Computed values

| Compound | Space group | Theory | Remark | Maximum local magnetic moment [μ_B] | μ_0M_s [T] | Magnitude of the spin polarisation P at the Fermi energy [%] | Magnetic energy difference ΔE = E_other − E_FM (lowest-energy other order) [meV per magnetic atom] |
|---|---|---|---|---|---|---|---|
| ordered NiHf0.5Zr0.5S3 | P-3m1 | r²SCAN+rVV10 | the magnetic order is undecided | 1.13 | 0.08 | 51 | 0.0 |
| V2FeCo | Fm-3m | r²SCAN+rVV10 | - | 1.67 | 0.69 | 73 | 20 |